{"compound": "a-GaZnO (Ga:Zn = 1:2)", "system": "O atom (bonded to 2 Ga and 1 Zn at 1.83 to 2.00 Å) (the lower in coupling of 2 such), defect-free, quenched sample 4", "method": "r2SCAN with semicore states", "remark": "such values missed their lab check; a learned potential made the glass", "¹⁷O quadrupole coupling C_Q (eQV_zz/h) [MHz]": 4.35}
{"compound": "a-InZnO (In:Zn = 2:1)", "system": "O atom (neighbours In at 2.05 Å (which has 6 O), In at 2.09 Å (5 O), In at 2.13 Å (6 O), In at 2.45 Å (6 O)), defect-free, quenched sample 3, 1 eV broadening, energy scale calibrated to ZnO's measured peak", "method": "r2SCAN with a full core hole", "remark": "not checked against measurements; a learned potential made the glass", "X-ray absorption cross-section σ at O K-edge peak 1 of 4 [Mb]": 1.02, "absolute height of the 2nd of 4 peaks in the oxygen K-edge absorption spectrum [Mb]": 0.76, "O K-edge absorption cross section at the 3rd of 4 peaks [Mb]": 0.90, "O K-edge XAS peak cross-section (peak 4 of 4) [Mb]": 0.35}
{"compound": "Ni (nickel)", "space_group": "Fm3̄m, cubic", "system": "bromine interstitial, ferromagnetic, most stable site, Br taken from HBr with release of H2", "method": "r2SCAN on rescaled RPBE geometries", "remark": "not checked against measurements; the small cell strains the interstitial, raising its energy; this functional tends to overestimate metals' moments", "heat of solution without zero-point correction [eV]": 7.41, "ZPE-corrected solution energy (ZPE from RPBE) [eV]": 7.43}
{"compound": "MoC", "space_group": "P-6m2", "system": "Cd migration by the vacancy mechanism, on C's site, paired with a vacancy of C, rich limits set by the pure elements or spontaneous vacancies, ignoring other compounds", "method": "PBEsol on r2SCAN geometries", "remark": "the same calculation in r2SCAN missed its lab check; an upper bound; diffusion in real samples may be far faster", "Q with thermal equilibrium vacancies (Mo-rich limit) [eV]": 3.58, "Q with thermal equilibrium vacancies (C-rich limit) [eV]": 4.03}
{"compound": "bare Rh(111) slab", "system": "intact adsorbed NH, coverage 1.01 per nm²", "method": "r2SCAN on r2SCAN+rVV10 geometries", "surface work function in the presence of the adsorbate [eV]": 4.84}
{"compound": "gas-phase dissociation NbCl5(NHMe2)⁻ → NbCl5⁻ + HNMe2", "method": "ωB97M-V//ωB97X-D3(BJ)", "remark": "not checked against measurements", "D(0 K) [eV]": 0.94}
{"compound": "adsorbate-free Ta(110) surface", "system": "ordered monolayer of the sulfonic acid C10H5F17O3S (R-SO3H → RSO3* + ½ H2, R = 1H,1H,2H,2H-perfluorodecyl)", "method": "rev-vdW-DF2", "remark": "this kind of calculation missed its lab check", "grafting density σ with minimum energy per molecule (σ = 2.61, 3.26 or 3.72) [molecules/nm²]": 3.26}
{"compound": "α-cristobalite SiO₂(101) with 4.9 Q³ silanols/nm²", "system": "surface O atom (bonded to Si, and to Cr of the adsorbate; 0.4 Å below the adsorbate-free surface's top heavy atom) beside the adsorbed product of the step O-H* + CrO2Cl2 → O-CrO2Cl* + HCl, coverage 0.61 per nm²", "method": "HSE06 ΔSCF on r2SCAN+rVV10 geometries", "remark": "its lab check passed, but had no case like this; the product may have lower forms; less sure, as electrons probably drifted into a level that the hole pulls down", "O 1s binding energy (referenced to the vacuum level of the adsorbate-free surface, calibrated to one measured line) [eV]": 538.21, "XPS chemical shift of O 1s from the substrate component [eV]": 0.26}